Mo2WSi6 (001) in C222, film 13.2 angstroms in thickness by r2SCAN meta-GGA => surface energy 2.05 J/m²